Calculated properties

formula, symmetry, case, functional, remark, result
interstitial O in amorphous InGaZnO4, -, "at a site where it rests at charge 0 as a peroxide ion, with O bonded to Ga at 1.91 Å, In at 2.63 Å, and O bonded to In at 2.17 Å, In at 2.24 Å", HSE, "a learned potential made the glass; not checked against measurements, and a related check on crystals missed; one site in one model; includes a lasting rearrangement of the glass", transition level above valence band (0/-2) 1.36 eV
reaction Ni(cyclo[CCHCHCHCH])(Cp)* → Ni(Cp)* + cyclo[CCHCHCHCH]* on Ni/Si-terminated NiSi(111), -, -, harmonic transition-state theory on rev-vdW-DF2, this method missed its lab check on barriers; the saddle has no imaginary mode on a rigid slab, "log10 of the forward rate constant in s⁻¹ (200 °C) 11.9; log10 of the forward rate constant in s⁻¹ (300 °C) 12.0; log10 of the forward rate constant in s⁻¹ (400 °C) 12.1; log10 of the backward rate constant in s⁻¹ (300 °C, per site at unit coverages) 7.7"
Ba2 Bi1 Sb2, Immm, "structure optimized with r2SCAN, axes chosen so that c > b > a", r2SCAN+SOC, "without dispersion, so weakly bound layers or chains may lie too far apart", ballistic conductance per area (across the (111) plane) 0.255 ×10¹⁵ S/m²
InAl7N8, Cm, "Hf on Al's site, an ordered alloy, on the 4b site with 4 N neighbours at a mean 1.89 Å", r²SCAN, a lower state may be missing, unpaired electrons (charge +1) 0.0; unpaired electrons (charge 0) 1
Pd2Si (dipalladium silicide), P-62m, "randomly distributed Si vacancies, defect-to-lattice-site ratio 12.2:100, corresponding to 37% of the silicon positions", GGA-PBEsol, "the lattice partly rebuilt itself on relaxing; a cell changed shape, which a film might not allow", density 10.0 g/cm³; volume change from the perfect crystal with as many sites (uncertain by 0.5 points or more) -8.3 %
AlH(CH3)Br adsorbed on Al-terminated γ-TiAl(110), -, -, detailed balance with unit sticking on r2SCAN+rVV10//rev-vdW-DF2, "the same calculation in rev-vdW-DF2 missed its lab check on binding energies; some starts fell apart, so it may be short-lived; the slab's lower magnetic state isn't used", log10 of the desorption rate constant in s⁻¹ (200 °C) -3.3; log10 of the desorption rate constant in s⁻¹ (300 °C) 0.3; log10 of the desorption rate constant in s⁻¹ (400 °C) 2.8
gas-phase reaction TiCp(NMe2)3 + HF → TiCpF(NMe2)2 + HNMe2, -, -, PBE0-D3(BJ), -, magnitude of the transition state's imaginary frequency 123 cm-1; F-H distance in the transition state (breaking bond) 1.335 Å; Ti-N distance in the transition state (breaking bond) 2.143 Å; N-H distance in the transition state (forming bond) 1.117 Å; Ti-F distance in the transition state (forming bond) 2.874 Å
baddeleyite-type hafnium dioxide, -, "S–Si complex (SO–SiHf), charge 0, at a 4-fold site of O, C1 symmetry, local vibrational mode: the only one, mainly a stretch of O-Si", r²SCAN, "its lab check passed, but had no case like this; may lie within the host's longitudinal optical band", isotope shift of the harmonic wavenumber (³⁰Si in place of ²⁸Si at the defect's Si) -5.9 cm-1